the first transition state (TS1) in the aqueous reaction of F⁻ with Sc(OH)F(H₂O)-OSc(OH)₂(H₂O) (Sc₂O₃ model cluster, Sc-O scission) (3 further explicit waters, etchant at 1 mol/L, a path on which the metal first binds the new group; at this point: Sc-F forms) was studied in ωB97M-V/SMD//B3LYP-D4, where its Sc-O WBO (bond to leaving group) equals 0.40, its IAO charge on the central Sc atom equals 1.38 e, its net atomic charge of the leaving O from IAO population analysis equals -0.87 e and its Wiberg index of the developing Sc···F bond equals 0.15. Within ωB97M-V/SMD//B3LYP-D4, the third intermediate in the aqueous cleavage of the Sc-O bond of Sc(OH)2(H2O)-OSc(OH)2(H2O) (a cluster model of Sc2O3) by HF2⁻ (3 further explicit waters, etchant at 1 mol/L, a path on which the metal first binds the new group; at this point: with the bond whole and a new group other than water on the metal) is found to have a Sc-O WBO (bond to leaving group) of 0.22, an IAO charge on the central Sc atom of 1.41 e and a net atomic charge of the leaving O from IAO population analysis of -0.71 e. the second transition state in the aqueous cleavage of the Sc-O bond of Sc(OH)F(H2O)-OSc(OH)2(H2O) (a cluster model of Sc2O3) by HF2⁻ (3 further explicit waters, etchant at 1 mol/L, a path on which the metal first binds the new group; at this point: Sc-F forms) was studied in ωB97M-V/SMD//B3LYP-D4, where its Sc-O WBO (bond to leaving group) equals 0.41, its IAO charge on the central Sc atom equals 1.43 e, its net atomic charge of the leaving O from IAO population analysis equals -0.85 e and its Wiberg index of the developing Sc···F bond equals 0.07. TS1 (Sc(OH)F(H₂O)-OSc(OH)₂(H₂O) + HCl, Sc–O cleavage, Sc₂O₃ cluster model, aq.) (3 further explicit waters, etchant at 1 mol/L, its parts already together, a path on which the metal first binds the new group; at this point: Sc-Cl forms) was studied in ωB97M-V/SMD//B3LYP-D4 (remark: the vibrations don't confirm a saddle), where its Sc-O WBO (bond to leaving group) equals 0.48, its IAO charge on the central Sc atom equals 1.43 e, its net atomic charge of the leaving O from IAO population analysis equals -0.82 e and its Wiberg index of the developing Sc···Cl bond equals 0.11.